Simulation summary

ordered Hf2In0.5Ga0.5C (R3m, rhombohedral); the bands' velocities (r²SCAN, with PBEsol's spin-orbit correction); ω_p (r2SCAN + SOC correction, if any): 3.24 eV
LaSiO (Cmcm); r²SCAN; calculated band gap: 0.00 eV